Computed values

SevenNet-l3i5 (machine-learned potential) gives monoclinic W3CoGe2Si6 in C2/m, No. 12 an average volume per atom of 13.8 Å^3/atom.
HSE06 gives an atomically thin sheet of WSeTe (remark: doubtful) an electron affinity of 3.67 eV.
PBE+D3(BJ) gives hexagonal In4Se3S in P-6m2, No. 187 a ΔHf of -0.50 eV atom⁻¹.
LDA gives Rb3CsCl3I in Pm-3m (-2% uniaxial strain along [110]) an average electron effective mass of 0.37 m_e.